AB-type thermal ALD of Mo on Mo(110) (A = bis(ethylbenzene)molybdenum, B = O$_{2}$), doses: 10 Pa for 2 s then 100 Pa for 10 s, with 5 s purges, PhEt: ethylbenzene by a mean-field microkinetic model on rev-vdW-DF2 (worse than guessing on published processes) (remark: this model missed its lab check; the model has no sink for the precursor's carbon, so any that stays limits growth; saturation is unsure, as dense layers rebuild the surface; no growth of Mo, with solid MoO2 favoured; that may be false, as this functional puts deposition too far uphill; the lack of growth may be false, as a ligand can't leave in the model) → net Mo deposition per ALD cycle at 200 °C 0.00 atoms/nm², net Mo deposition per ALD cycle at 300 °C 0.00 atoms/nm²